[PBEsol+D3(BJ)] Al3InSe4 (Cm) (remark: doubtful: it includes the strain energy of another functional's geometry): excess enthalpy over a mechanical mixture of P63/mmc InSe and P63/mmc AlSe = 3.903 meV/atom